First-principles data

Crystal & Symmetry & System & Theory & Result \\
\hline
tetragonal CSe2 & P4_2/mnm & at 3 GPa & hybrid DFT (HSE06) & computed band gap 1.96 eV \\
trigonal HgPbSe & P3m1 & - & DFT (PBEsol) & GH 11.91 GPa; VRH Young's modulus 30.69 GPa; elastic tensor component C11 44.80 GPa; elastic tensor component C12 9.62 GPa; elastic tensor component C13 19.99 GPa; elastic tensor component C33 29.60 GPa \\
rhombohedral Ti3VCrN5 & R3m & - & PET-OMat-S (machine-learned potential) & elastic tensor component C44 167.5 GPa; isotropic Poisson ratio (VRH) 0.264; polycrystalline longitudinal elastic wave velocity vl 8.827 km/s; polycrystalline transverse sound velocity 5.001 km/s; Debye temperature derived from elastic moduli 788.6 K \\
tetragonal Sr2Pd4As3 & I-4m2 & -0.5% biaxial strain in the (001) plane & DFT (r2SCAN) & mean atomic volume 20.8 Å^3/atom \\
tetragonal AgYF4 & P4/mmm & - & hybrid DFT (HSE06) & conduction-band effective mass 0.58 m₀ \\
TeSeO4 & Ima2 & -4.5% biaxial strain in the (100) plane, other dimensions held & DFT (PBEsol) & conduction-band effective mass 0.40 m₀ \\
cubic AuGeSb & F-43m & - & DFT (LDA) & heat of formation 0.04 eV per atom \\
orthorhombic Mo2WCo5Ni4 & Pmm2 & at 2 GPa & MS2 & electronic density of states near the Fermi level (within about 0.4 eV) 1.164 states/eV per atom \\
rhombohedral TiMoS3Se & R3m & - & rVV10 & computed band gap 0.00 eV \\
tetragonal Ti5Se4 & I4/m & - & DFT (r2SCAN) & density ρ 5.629 g/cm^3; nearest-neighbor distance averaged over all atoms 2.600 Å; a 9.680 Å; lattice constant c 3.496 Å; first-shell ⟨d⟩ at the Ti site 2.919 Å \\
hexagonal AuGaO2 & P6_3/mmc & - & DFT (PBEsol) & density ρ 10.35 g/cm^3; nearest-neighbor distance averaged over all atoms 2.018 Å; a 3.001 Å; lattice constant c 12.29 Å; mean distance between the gold site and the 2 closest atoms 2.076 Å \\
Fe4CoIn2 & R-3m & +0.75% uniaxial strain along [0001] & DFT (r2SCAN) & magnetic moment 1.63 μB/atom \\